First-principles data

Formula, Space group, Functional, Formation energy [eV/atom], lab value
WAlBiO6, No. 33, r²SCAN, -2.34, -
MgSi4C4O, No. 160, HSEsol, -0.78, -
NiN2O6, No. 15, r2SCAN+U+rVV10, -0.53, NiN2O6 (phase not stated): formation enthalpy -428 kJ/mol
MgPm30N30S, No. 148, r²SCAN, -1.66, -
Ir3O8, R-3, r²SCAN, -0.63, -
Rb4Bi2Hf2O9, R-3m, r²SCAN, -2.30, -
PtGeSe, No. 198, r²SCAN, -0.59, -
Ni2GeTe, P3m1, r²SCAN, -0.23, -